Within PBE, rhombohedral ScAlIn2O6 [R3] is found to have a mean atomic volume of 11.8 A^3/atom.
When MoN (phase not stated) is measured, the density is 9180 kg/m³, or 9.18 g/cm³. hexagonal MoN [P6_3/mmc] was studied in PBE, where its a-axis length equals 2.858 angstrom, its c-axis length equals 11.39 angstrom, its crystallographic density D_x equals 9.064 g/cc, its average nearest-neighbor distance equals 2.164 angstrom and its min. internuclear distance equals 2.148 angstrom.